Calculated properties

(Be, Si) co-doped layered hexagonal GaN with 25% Be and 25% Si on the cation sites, layers held flat, stress-free, one quasi-random Ga24Be12Si12N48 cell
functional: LDA
remark: not checked against measurements
ΔE vs. wurtzite (B4): 469.9 meV per formula unit

sphalerite-structure AlN:(Sr,Ge) with 4.17 at.% Sr and 4.17 at.% Ge relative to all cations, stress-free, one quasi-random Al44Sr2Ge2N48 cell
functional: GGA-PBEsol
remark: not checked against measurements
ΔE vs. wurtzite (B4): 60.0 meV per formula unit

zinc blende GaN with Mg on 37.5% of the cation sites and W on 12.5% of the cation sites, stress-free, one quasi-random Ga24Mg18W6N48 cell
functional: LDA
remark: not checked against measurements
ΔE vs. wurtzite (B4): -28.0 meV per formula unit

cubic (zinc blende) Zn₀.₆₇Mg₀.₃₃O with 8.33 cation% substitutional Na and compensating O vacancies (4.17% of O sites), stress-free, one quasi-random Zn28Mg16Na4O46 cell
functional: GGA-PBEsol
remark: not checked against measurements
ΔE vs. wurtzite (B4): 35.1 meV per formula unit

(Ca, Ge) co-doped layered hexagonal GaN with 12.5% Ca and 12.5% Ge on the cation sites, layers held flat, stress-free, one quasi-random Ga36Ca6Ge6N48 cell
functional: GGA-PBEsol
remark: not checked against measurements
ΔE vs. wurtzite (B4): 370.4 meV per formula unit

(Mg, W)-codoped GaN in the rocksalt structure (12.5% and 4.17% of cation sites, respectively), stress-free, one quasi-random Ga40Mg6W2N48 cell
functional: r²SCAN
remark: the same calculation in r2SCAN+rVV10 missed its lab check
ΔE vs. wurtzite (B4): 675.1 meV per formula unit

layered hexagonal (held flat) AlN with Ca on 16.7% of the cation sites and Ge on 16.7% of the cation sites, stress-free, one quasi-random Al32Ca8Ge8N48 cell
functional: r2SCAN+rVV10
remark: not checked against measurements
ΔE vs. wurtzite (B4): 298.2 meV per formula unit

Mn-substituted ZnO in the layered hexagonal phase, kept flat, with Mn at 33.3% cation-site occupancy, stress-free, one quasi-random Zn32Mn16O48 cell
functional: r²SCAN
remark: not checked against measurements; an electronic state is unsure; a structure has almost no gap, so the k-mesh may be too coarse; sensitive to the k-mesh or electronic state
ΔE vs. wurtzite (B4): 82.3 meV per formula unit

layered hexagonal (held flat) ZnO with Ce on 4.17% of the cation sites and compensating vacancies on 4.17% of the cation sites, stress-free, one quasi-random Zn44Ce2O48 cell
functional: GGA-PBEsol
remark: not checked against measurements
ΔE vs. wurtzite (B4): 124.9 meV per formula unit

Mn-substituted ZnO in the layered hexagonal phase, kept flat, with Mn at 8.33% cation-site occupancy, stress-free, one quasi-random Zn44Mn4O48 cell
functional: r2SCAN+rVV10
remark: not checked against measurements; a structure has almost no gap, so the k-mesh may be too coarse
ΔE vs. wurtzite (B4): 98.9 meV per formula unit

sphalerite-structure AlN:(Li,P) with 8.33 at.% Li and 8.33 at.% P relative to all cations, stress-free, one quasi-random Al40Li4P4N48 cell
functional: LDA
remark: not checked against measurements
ΔE vs. wurtzite (B4): -36.9 meV per formula unit

hexagonal Al₀.₇₅Sc₀.₂₅N (layered, basal planes fixed flat) with site occupancies of 8.33% Si (cation) and 8.33% C (anion), stress-free, one quasi-random Al32Sc12Si4C4N44 cell
functional: r2SCAN+rVV10
remark: not checked against measurements
ΔE vs. wurtzite (B4): 168.1 meV per formula unit

flat-constrained layered hexagonal Al₀.₇₅Sc₀.₂₅N with 2.08% P substitution on the anion sublattice, stress-free, one quasi-random Al36Sc12PN47 cell
functional: LDA
remark: not checked against measurements
ΔE vs. wurtzite (B4): 107.9 meV per formula unit

rock salt AlN with Li on 8.33% of the cation sites and Ti on 16.7% of the cation sites, stress-free, one quasi-random Al36Ti8Li4N48 cell
functional: r2SCAN+rVV10
remark: this method missed its lab check
ΔE vs. wurtzite (B4): 112.1 meV per formula unit

zinc blende ZnO with Li on 8.33% of the cation sites and Y on 8.33% of the cation sites, stress-free, one quasi-random Zn40Li4Y4O48 cell
functional: LDA
remark: not checked against measurements
ΔE vs. wurtzite (B4): 12.7 meV per formula unit

sphalerite-structure AlN:(Ga,Y) with 4.17 at.% Ga and 4.17 at.% Y relative to all cations, stress-free, one quasi-random Al44Ga2Y2N48 cell
functional: r²SCAN
remark: not checked against measurements
ΔE vs. wurtzite (B4): 51.6 meV per formula unit

ZnO in the NaCl (B1) structure with 4.17% tin on the metal sites and compensating metal vacancies on 4.17% of them, stress-free, one quasi-random Zn44Sn2O48 cell
functional: GGA-PBEsol
remark: the same calculation in r2SCAN+rVV10 missed its lab check
ΔE vs. wurtzite (B4): 140.9 meV per formula unit

rock salt Zn0.67Mg0.33O with uncompensated vacancies on 4.17% of the O sites, stress-free, one quasi-random Zn32Mg16O46 cell
functional: HSE06 on r2SCAN+rVV10 geometries
remark: the same calculation in r2SCAN+rVV10 missed its lab check
ΔE vs. wurtzite (B4): 133.7 meV per formula unit

flat-constrained layered hexagonal Zn₀.₆₇Mg₀.₃₃O with 2.08% S substitution on the anion sublattice, stress-free, one quasi-random Zn32Mg16O47S cell
functional: r2SCAN+rVV10
remark: not checked against measurements
ΔE vs. wurtzite (B4): 59.0 meV per formula unit

sphalerite-type AlN with Fe occupying 16.7% of the cation sublattice, stress-free, one quasi-random Al40Fe8N48 cell
functional: HSE06 on r2SCAN+rVV10 geometries
remark: not checked against measurements; an electronic state is unsure
ΔE vs. wurtzite (B4): 48.4 meV per formula unit

(Li, Si) co-doped layered hexagonal AlN with 2.08% Li and 4.17% Si on the cation sites, layers held flat, stress-free, one quasi-random Al45Si2LiN48 cell
functional: r2SCAN+rVV10
remark: not checked against measurements
ΔE vs. wurtzite (B4): 217.1 meV per formula unit

zinc blende Zn0.67Mg0.33O with S on 4.17% of the anion sites, stress-free, one quasi-random Zn32Mg16O46S2 cell
functional: LDA
remark: not checked against measurements
ΔE vs. wurtzite (B4): 20.8 meV per formula unit

rock salt Zn0.67Mg0.33O with Se on 4.17% of the anion sites, stress-free, one quasi-random Zn32Mg16O46Se2 cell
functional: GGA-PBEsol
remark: the same calculation in r2SCAN+rVV10 missed its lab check
ΔE vs. wurtzite (B4): 128.1 meV per formula unit

rock salt Al0.67Sc0.33N with As on 2.08% of the anion sites, stress-free, one quasi-random Al32Sc16N47As cell
functional: HSE06 on r2SCAN+rVV10 geometries
remark: the same calculation in r2SCAN+rVV10 missed its lab check
ΔE vs. wurtzite (B4): 171.3 meV per formula unit